Simulation summary

Task: estimate the r2SCAN + spin-orbit coupling result for negative charge carriers (e⁻) in monoclinic Al₂InSb₃ in Cc, No. 9.
Answer: absolute Seebeck coefficient S(T = 900 K) at doping level N = 1e+18 cm⁻³ -673 μV K⁻¹, absolute Seebeck coefficient S(T = 900 K) at doping level N = 1e+19 cm⁻³ -481 μV K⁻¹, absolute Seebeck coefficient S(T = 900 K) at doping level N = 1e+20 cm⁻³ -288 μV K⁻¹ and absolute Seebeck coefficient S(T = 900 K) at doping level N = 1e+21 cm⁻³ -123 μV K⁻¹

Q: What does r2SCAN + spin-orbit coupling give for hole carriers in monoclinic Cd₃Cl₂O₂ in P2₁/c, No. 14?
A: The maximum power factor per unit relaxation time (PF/τ) at room temperature is 12 ×10¹⁰ W/(m K² s), the maximum power factor per unit relaxation time (PF/τ) at 600 K is 28 ×10¹⁰ W/(m K² s) and the maximum power factor per unit relaxation time (PF/τ) at 900 K is 37 ×10¹⁰ W/(m K² s).